[r2SCAN+rVV10] a-Si3N4 surface bearing 4.3 NH2 groups and 4.3 NH groups per nm², reaction N-H* + MoO2Cl2 → N-MoO2Cl* + HCl at a full inhibitor layer of acetylacetone (enol) (bound by Hacac + NH2* → C5H7O2* + NH3; 3.4 per nm²), less one molecule per cell,, 1.16 nm² cell (remark: one patch of a glass that a learned potential made; the slab has a lower form): TS bond length of the reacting Mo–N pair = 2.08 Å, TS bond length of the reacting N–H pair = 1.38 Å, TS bond length of the reacting Mo–Cl pair = 3.74 Å, TS bond length of the reacting H–Cl pair = 1.49 Å